| Formula | Space group | Case | Theory | Remark | Formation energy [eV] |
|---|---|---|---|---|---|
| ZnSb2O4 | P42/mbc | neutral O vacancy (next to 1 Sb and 2 Zn), 28-atom cell, from the pure elements | SevenNet-l3i5 (machine-learned potential) | - | 3.9 |
| Pb2SnBr2I4 | P3m1 | neutral Pb vacancy (next to 3 Br and 3 I), 36-atom cell, from the pure elements | LDA | doubtful | 3.7 |